Calculated properties

Ho$_{3}$Cu$_{4}$Si$_{4}$ (holmium copper silicide) [Immm] / DFT (r2SCAN) / Drude plasma frequency 3.22 eV / √⟨v_F²⟩ 5.76 ×10⁵ m/s / bulk resistivity × electron mean free path 29.5 ×10⁻¹⁶ Ω m² / lowest plasma frequency ω$_{p}$ 2.47 eV / maximum plasma energy ħω_p 3.98 eV / electrical resistivity times electron mean free path (ρ·λ) for transport along the best axis 21.3 ×10⁻¹⁶ Ω m²